* orthorhombic antimony selenide in Pnma, no. 62, Sb-site Sn (SnSb), substitutional on Wyckoff letter c (multiplicity 4), selenium coordination number 5, mean neighbour distance 2.84 Å: r2SCAN+rVV10 (remark: this charge state isn't settled) distance from the Sn atom to its nearest neighbour, Se (charge +1) 2.54 Å, displacement of the Sn atom from the lattice site (charge +1) 0.53 Å